Simulation summary

1. wurtzite ZnO (P63mc), Mn on Zn's site, charge +1, spin 2, about Cs symmetry, nucleus: Zn with 4 O at 1.95 to 2.00 Å, 3.32 Å from the atom with the most spin, mean of 2 alike: PBEsol on HSE06 geometries (remark: the isotropic part lacks core polarization) isotropic ⁶⁷Zn hyperfine coupling a 3.25 MHz, axial ⁶⁷Zn hyperfine coupling b (A∥ = a + 2b) 0.26 MHz
2. InGaZnO4 (P2/m, no. 10), Se substituting for O (Se(O)), Ga and Zn ordered in rows, charge +1, spin 1/2, on the O site with 2 Ga and 2 Zn at a mean 2.03 Å, about Cs symmetry, nucleus: Zn with 4 O at 1.90 to 2.03 Å and 1 Se at 2.51 Å, 2.51 Å from the atom with the most spin: HSE06 (remark: this charge is never the stable one; the isotropic part lacks core polarization) isotropic ⁶⁷Zn hyperfine coupling a -23.9 MHz, axial ⁶⁷Zn hyperfine coupling b (A∥ = a + 2b) 5.32 MHz